Simulation summary

ZrHf₃SeTe₇ [Cm, #8], isolated sheet, 2-layer slab by OFR2 → density of states within about 0.2 eV of the Fermi energy 0.161 states/eV per atom
Zr6C5O [C2/m], N substituting for C (site 1 of 3), 1 in 20 by HSEsol → density of states within about 0.4 eV of the Fermi energy 0.186 states/eV per atom
CuTeSe (001) [P2₁3, #198], t_film = 12.6 Å by DFT-LDA (remark: doubtful: it includes the strain energy of another functional's geometry) → surface energy 0.36 J/m^2
Ir₃RuLa₂ [P6₃/mmc, #194] by DFT (PBEsol) → lowest Γ-point phonon frequency excluding acoustic modes (imaginary reported as negative) 59.03 1/cm
Sn₂Ge₃Se₂Te₃ (11-20) [R3m, #160], t_film = 4.2 Å by DFT (PBEsol) → ionisation energy 4.65 eV
Nb₁₁Hf [Cmmm, #65] by HSE12s → density of states within about 0.4 eV of the Fermi energy 1.204 states/eV per atom
Al₃Cu₄ (11-20) [R3m, #160], t_film = 6.8 Å by r2SCAN meta-GGA → vacuum work function 4.36 eV
Sc6IrAs2 [P-62m], (10-10) surface, 12.6 Å film by DFT-LDA → vacuum work function 2.56 eV
Zr₂BN (001) [Cmcm, #63], t_film = 4.8 Å by r2SCAN meta-GGA → surface energy 2.57 J/m^2
Ca₂SrNSb [P4/mmm, #123] by r2SCAN meta-GGA → VRH shear modulus G 48.59 GPa, VRH-averaged elastic modulus E 113.9 GPa, single-crystal elastic constant C11 122.9 GPa, single-crystal elastic constant C12 34.04 GPa, single-crystal elastic constant C13 20.46 GPa, single-crystal elastic constant C33 124.9 GPa
Zn₇MgS₅Se₃ [P3m1, #156], neutral zinc vacancy (site 3 of 7), 48-atom host supercell by r2SCAN meta-GGA → calculated width of the largest electronic gap close to E_F 2.024 eV, calculated HOMO-LUMO gap 0.000 eV
CuSrO₂ [Cmcm, #63], indium incorporated on the copper sublattice, substitution level 1/8 by DFT-LDA → density of states within about 0.4 eV of the Fermi energy 0.224 states/eV per atom
Ba2Au3Sn4Ge [P-4m2], neutral Au vacancy (5-fold site), 30-atom cell by HSE06 hybrid DFT → density of states within about 0.4 eV of the Fermi energy 0.350 states/eV per atom
Y2Sc2O [P4/mmm], neutral Sc-on-Y antisite, 30-atom cell, from the pure elements by rev-vdW-DF2 (remark: doubtful: it includes the strain energy of another functional's geometry) → E_form 0.33 eV
Sr₂Ba₅ (11-20) [R-3m, #166], t_film = 10.2 Å by r2SCAN+D4 → vacuum work function 2.44 eV
tetragonal ZrO₂, platinum incorporated on the zirconium sublattice, substitution level 1/16 by PBEsol0 → calculated width of the largest electronic gap close to E_F 4.790 eV, calculated HOMO-LUMO gap 4.790 eV [measured: undoped ZrO2 (tetragonal, P42/nmc): band gap 5.8 eV]
Cr₄TaTi [F-43m, #216], scandium incorporated on the titanium sublattice, substitution level 1/4 by PBEsol+DMFT → highest long-lived on-site d-electron moment in the paramagnetic (PM) phase 0.156 Bohr magnetons, largest unscreened (instantaneous) d-shell local moment 1.984 Bohr magnetons
BiSb₃S₆ [P2₁/m, #11] by HSEsol → bulk modulus B_0 32 GPa
ZnInScSe₃ (110) [Cmcm, #63], t_film = 3.7 Å by r2SCAN meta-GGA → calculated lowest direct band-gap energy E_dir 1.473 eV
AlAuV₄C₂ (11-20) [P-6m2, #187], t_film = 5.8 Å by r2SCAN meta-GGA → density of states within about 0.2 eV of the Fermi energy 0.696 states/eV per atom
SnZrSe₄ [Cmc2₁, #36], isolated sheet, thickness 1 layer by HSE06+D3(BJ) → calculated band gap E_g 1.48 eV
CaRhBi [Pnma], (010) surface, 9.3 Å film by TM → vacuum work function 3.60 eV
HgZn₂Co₃Zr₃ [Amm2, #38] by r2SCAN meta-GGA (remark: doubtful: the reference from which the result counts may be unsound) → mixing enthalpy with respect to P-62m ZrCoZn and P-62m ZrCoHg -17.53 meV/atom
ZnNaRbS₂ (001) [C2/c, #15], t_film = 10.6 Å by MS1 → CBM depth below vacuum 1.77 eV